Simulation summary

LaYIrGa, (010) slab, thickness: approx. 10 Å, indexing: ordered cell, substitution: Sn for outermost Ga by HSE06 -> density of states within about 0.2 eV of the Fermi energy 0.516 states/eV per atom
WReS$_4$ [Cm, No. 8] by rev-vdW-DF2 -> density of states within about 0.2 eV of the Fermi energy 0.449 states/eV per atom